Computed values

Crystal & Symmetry & System & Method & Remark & Highest phonon wavenumber at q = 0 (without LO–TO splitting) [cm^-1] \\
\hline
NbMoPd & P4/nmm, #129 & (001) biaxial strain, ε = -1% & r2SCAN & without LO-TO splitting & 272 \\
ordered CuS$_{0.5}$Te$_{0.5}$ & R3m, #160 & - & PET-OMAD-S (machine-learned potential) & without LO-TO splitting & 329 \\
Si$_2$CSn & Fmm2, #42 & - & PET-MAD-S 1.6 (machine-learned potential) & without LO-TO splitting & 666 \\
PtPd$_2$ & Cmcm, #63 & [001] axis strained uniaxially by -4.5% & PET-OMat-S (machine-learned potential) & without LO-TO splitting & 210 \\
Ca$_3$AlN$_3$ & P4/mmm, #123 & - & HSE06 & without LO-TO splitting & 1008 \\
ordered KSn$_{0.5}$Ge$_{0.5}$Br$_3$ & R3, #146 & - & PBEsol & without LO-TO splitting & 151 \\
HgSnSe & P3m1 & - & optPBE-vdW & without LO-TO splitting & 155 \\
Ga$_3$AsP$_2$ & Cmc2$_1$, #36 & - & r2SCAN & without LO-TO splitting & 376 \\
Cu$_2$NiIn & P4/mmm, #123 & - & PBEsol & without LO-TO splitting & 232 \\
TiPtAl & P6$_3$/mmc, #194 & [11$\bar{2}$0] axis strained by +2.4%, remaining dimensions unchanged & PET-MAD-S 1.6 (machine-learned potential) & without LO-TO splitting & 324 \\
InAl$_2$AsBi$_2$ & P3m1, #156 & keeping the InAl$_2$AsSb$_2$ lattice & PET-MAD-S 1.6 (machine-learned potential) & without LO-TO splitting & 330 \\
MnAu$_2$Ga & Fm$\bar{3}$m, #225 & [110] axis strained by +2.4%, remaining dimensions unchanged & PBEsol & without LO-TO splitting & 168 \\
Mo$_2$Si & P$\bar{3}$1m, #162 & - & HSE06 & without LO-TO splitting & 467 \\
Ag$_4$SnSb & P4mm, #99 & - & PBEsol & without LO-TO splitting & 152 \\
SrSnSSe & Pmm2, #25 & - & r2SCAN & without LO-TO splitting & 211 \\
TiMnTe$_4$ & P$\bar{3}$m1, #164 & - & r2SCAN+rVV10 & without LO-TO splitting & 271 \\